First-principles data

formula  symmetry  case  functional  N_unpaired (q = +1)  N_unpaired (q = 0)  N_unpaired (q = -1)
Sr3Ga4O9  P-1  Ga on Sr's site, site 2i at 0.31 0.21 0.46  r2SCAN with HSE06 band edges  0.00  1  0.00
Sr3SiO  Pnma  B on Si's site  r2SCAN+rVV10 with HSE06 band edges  2  1  0.00